DFT results

| Crystal | Symmetry | Case | Theory | Remark | Result |
|---|---|---|---|---|---|
| Ag3AlGa2O6 | C2/m | - | r2SCAN | without LO-TO splitting | top optical phonon 684 cm⁻¹ |
| tetragonal Li₃UO₄ | I4/mmm, No. 139 | - | PBEsol | - | calculated band gap 0.17 eV |
| WC-type ZrSe | P6̄m2, No. 187 | - | PBEsol | - | energy of formation -1.48 eV per atom |
| ZrNbWPd | Immm | -2% uniaxial strain along [010] | HSEsol | - | density of states within about 0.2 eV of the Fermi level 0.545 states/eV per atom; energy relative to the unstrained cell 3.731 meV/atom; uniaxial stress, positive in tension -3.468 GPa |
| tetragonal NaAgGa₂S₄ | I4̄, No. 82 | - | PBEsol | doubtful | hole mass (harmonic mean over directions) 0.592 m_e |
| tetragonal Ba₃In₂O₆ | I4/mmm, No. 139 | +2% (110) biaxial strain | HSE06 | - | calculated smallest direct gap 2.701 eV |
| LuBiV2O8 | I-4m2 | - | PBEsol | - | birefringence (extraordinary less ordinary index) 0.271 |
| monoclinic Sn₂Pb₂S₂TeSe | Pm, No. 6 | uniaxially strained by -1.2% along [100] | LDA | doubtful: the k-points may have missed a band edge, or a crossing of bands | calculated band gap 0.51 eV |
| Ge2SiC | Pmm2 | - | WC | - | density of states within about 0.2 eV of the Fermi level 0.219 states/eV per atom; mean Fermi velocity 9.257 10⁵ m/s |
| trigonal CsRbTeF₆ | P3, No. 143 | -1% (0001) biaxial strain | vdW-DF3-opt1 | doubtful: it relaxed to a cell whose proportions differ from the given one's by over 8% | volume 18.2 Å³ per atom |
| MgSnP2O8 | C2/m | -0.5% biaxial strain in the (100) plane | r2SCAN+D3(BJ) | - | mean electronic relative permittivity 2.890; long-wavelength refractive index (mean over directions) 1.700 |
| rhombohedral LaNiCu₂ | R3m, No. 160 | - | r2SCAN | - | lattice constant a 4.151 Å; lattice constant c 14.43 Å; density 7.515 g/cm³; mean distance to the nearest neighbour 2.533 Å |